| crystal | space group | case | theory | remark | result |
|---|---|---|---|---|---|
| LaYSc2Sb2 | Imma | - | DFT (PBEsol) | - | cell volume per atom 26.2 Å³ per atom |
| Mg3BN3 | P63/mmc | uniaxial [1-100] strain of +1.5% | DFT (PBEsol) | without LO-TO splitting | ω_max(Γ) 1808 cm-1 |